First-principles data

Calculations on Al2BPAs2 (P3m1) (+1% biaxial strain in the (0001) plane) with HSE12s yield a theoretical bandgap energy of 1.02 eV.

With DD-r²SCANH, we obtain for Zn₄VPN₆ (Cm, no. 8) a theoretical bandgap energy of 2.76 eV.

With HSE06 hybrid DFT, we obtain for Cu3Au-type TiPt₃ (at 12 GPa) a theoretical bandgap energy of 0.00 eV.

With DFT (PBEsol), we obtain for VFePtPd (I-4m2) (remark: doubtful) a theoretical bandgap energy of 0.00 eV.